tetragonal Al<sub>2</sub>Cu<sub>4</sub>TiSc(110) slab [I4<sub>1</sub>/amd, #141], 6.4 Å film | DFT (r2SCAN) | work function 4.1 eV
tetragonal Ga<sub>3</sub>Co<sub>4</sub>Ge(110) slab [P4/mmm, #123], 8.0 Å film | DFT-PBEsol | work function 4.9 eV
tetragonal NbHf<sub>3</sub>CN<sub>2</sub>(100) slab [I4mm, #107], 6.7 Å film | hybrid DFT (HSE06) | work function 2.8 eV
monoclinic Au<sub>2</sub>Cs<sub>3</sub>I [C2/c, #15] | hybrid DFT (HSE06) (remark: doubtful) | mean electron mass 0.81 m_e